α-cristobalite SiO2(101) with a single-silanol density of 4.9 nm⁻², band of the rock of CH3 bonded to Si (the lower in wavenumber of 2 such; one mode per cell) at the reacting site after the step O-H* + SiMe2(NMe2)2 → O-SiMe2(NMe2)* + HNMe2, simulation cell of 1.6 nm² by DFT (PBEsol) (remark: not checked against measurements; the product may have lower forms) -> IR band intensity per simulation cell (electric field along the surface normal) 1.8 km/mol
monoclinic HfO2 in P2_1/c, monoclinic, complex of a substitutional Nb impurity at the Hf site and a substitutional Mg impurity at the Hf site, most stable configuration of each charge state by HSE06 hybrid DFT (remark: not checked against measurements) -> lowest principal value of the elastic dipole tensor for q = -1, EF = E_VBM (positive = expansive) -8.4 eV, elastic dipole P_mid (intermediate eigenvalue, positive for outward expansion of the crystal), charge -1, EF = VBM -6.0 eV, P_max(q = -1, EF = E_VBM), largest eigenvalue of the elastic dipole tensor (positive = expansion) -2.0 eV
reaction Mo(CH2CHCHCH2)3* + O* → Mo(CH2CHCHCH2)2(CH2CHCCH2)* + OH* on the Mo(110) surface by harmonic transition-state theory on optB88-vdW//rev-vdW-DF2 (remark: the same calculation in rev-vdW-DF2 missed its lab check on barriers; the barrier may be far too high, as the path may not begin at the reactant's lowest pose) -> log10 of the forward rate constant in s⁻¹ at 200 °C, per site at unit coverages -11.9, log10 of the forward rate constant in s⁻¹ at 300 °C, per site at unit coverages -7.5, log10 of the forward rate constant in s⁻¹ at 400 °C, per site at unit coverages -4.5, log10(k_rev/s⁻¹) at 300 °C, per site at unit coverages -0.3
bare α-Al2O3 (0001) substrate, surface Al atom (bonded to 3 O, and to Br of the adsorbate; 0.2 Å above the adsorbate-free surface's top heavy atom) beside intact adsorbed Br2, 0.73 nm⁻² coverage by HSE06 ΔSCF on r²SCAN+rVV10 geometries (remark: its lab check passed, but had no case like this) -> ΔBE(Al 2p3/2) vs. the substrate peak 0.25 eV
InAl3P4 in P-43m, Ca on In's site, an ordered alloy by HSE06 hybrid DFT (remark: not converged with the cell's size; a lower state may be missing; a charge may not be stable; the host's gap may be too narrow; not checked against measurements) -> (+/0) donor level above the valence band 0.03 eV, (+/0) donor level below the conduction band 2.37 eV
CH3CH2OH adsorbed on the Ir(111) surface precovered with 2.9 × 10^14 PF3/cm², A = 1.03 nm² by optB88-vdW//rev-vdW-DF2 (remark: the same calculation in rev-vdW-DF2 missed its lab check on clean surfaces) -> E_ads (negative if bound) -0.93 eV, change in adsorbate binding energy from the clean surface (positive = weakened, negative = strengthened) -0.11 eV
CH3O adsorbed on Ru(10-15) precovered with 1.2 chd per nm², 1.69 nm² cell, chd: 1,3-cyclohexadiene by RPBE//rev-vdW-DF2 (remark: the same calculation in rev-vdW-DF2 missed its lab check on clean surfaces; the clean surface's cell may differ in width) -> change in adsorbate binding energy from the clean surface (positive = weakened, negative = strengthened) 0.22 eV
interstitial H defect in the near-interface region of an amorphous SiO2/monolayer MoS2 stack, 7.7 Å from interface 2 in a-SiO2, bonded to 1 O for q = +1 and to 1 Si for q = -1 by TASK (remark: one site in one model; a metastable level in HSE06; the same calculation in HSE06 missed its lab check) -> ε(0/-1) − E_VBM (monolayer MoS2) 1.21 eV
Ge, complex of a substitutional S atom and a substitutional Ga atom, at the measured lattice, charge 0, spin 1/2, about C3v symmetry, nucleus: Ge with 4 Ge at 2.45 to 2.46 Å, 2.45 Å from the atom with the most spin, mean of 6 alike by DD-PBE0 on HSE06 geometries (remark: the cell is far too small for this state; sensitive to the k-mesh) -> Voronoi atomic spin population ρ 0.014 electrons
bare (110)-oriented tantalum surface, N atom (in C6H18HfN3; bonded to 2 C and Hf) of the adsorbed product of the step Hf(NMe2)4 → Hf(NMe2)3* + NMe2*, 0.81 nm⁻² coverage by r²SCAN ΔSCF on r²SCAN+rVV10 geometries (remark: not checked against measurements; the product may have lower forms) -> N 1s BE shift (initial-state only, adsorbate-free surface WF added, vs. N bound to 2 C and Hf in Hf(NMe2)4 gas) 1.87 eV
aqueous SiF3-OSi(OH)3 + H3PO4 + H3O⁺ reaction (Si–O cleavage, SiO2 cluster model), microsolvated by 3 additional H2O, c(preassociated etchant) = 1 mol/L, associative path by LC-ωPBE-D3(BJ)/SMD//B3LYP-D4 (remark: this method missed its lab check) -> Gibbs free energy change from the separated reactants to the product complex at 25 °C 31.5 kJ mol⁻¹
Mn ad-cluster of 4 atoms on Pt(111), lowest-energy isomer identified, without surface reaction by DFT (PBEsol) (remark: the same calculation in r2SCAN+rVV10 missed its lab check) -> binding energy per atom relative to isolated adatoms (positive = bound) -0.01 eV, E_(N−1) + E1 − EN (adsorbed clusters and isolated adatom) -0.01 eV, cohesive energy per atom of the adsorbed cluster, including its bonding to the surface, vs. free atoms (positive = bound) 4.36 eV, E_2 + E_2 − EN (adsorbed clusters, N the total number of atoms) 0.16 eV
polar orthorhombic (Pca21) HfO2 with Gd on 6.25% of the cation sites and F on 3.12% of the anion sites, stress-free, one quasi-random Hf30Gd2O62F2 cell, uniform polarization reversal with the polar and spacer layers swapping roles by r²SCAN+rVV10 (remark: another path to the same state is lower; 4f levels left out) -> volume per cation at the transition state 35.65 Å³, calculated Eg (at the transition state) 5.50 eV
bare cubic TaN(100), distorted, O atom (bonded to C, and to Ta of the surface) of intact adsorbed CF3COOH, coverage 0.65 per nm² by r²SCAN+rVV10 (remark: the thin slab distorts; the surface is metastable, as it has a lower form) -> internuclear distance of the oxygen-carbon bond 1.40 angstrom, O–Ta bond length to the surface 2.03 angstrom, height along the surface normal, measured from the adsorbate-free slab's topmost heavy atom 1.4 angstrom
bare GaAs(110) surface, Zr atom (bonded to 3 N and 5 C, and to As of the surface) of intact adsorbed ZrCp(NMe2)3, 0.74 nm⁻² coverage by r²SCAN ΔSCF on r²SCAN+rVV10 geometries (remark: not checked against measurements; less sure for a transition metal in a compound) -> Zr 3d5/2 CLS relative to gas-phase ZrCp(NMe2)3 reference (Zr bonded to 3 N and 5 C) 0.41 eV, initial-state part of the Zr 3d5/2 shift (relative to Zr bonded to 3 N and 5 C in gaseous ZrCp(NMe2)3) 1.72 eV, final-state (screening) part of the Zr 3d5/2 shift (relative to Zr bonded to 3 N and 5 C in gaseous ZrCp(NMe2)3) -1.31 eV
Rh in Fm-3m, randomly placed Ta atoms on Rh sites, 5.8 per 100 lattice sites by DFT (PBEsol) -> g(EF), electronic density of states per atom at the Fermi level 1.2 states/(eV atom)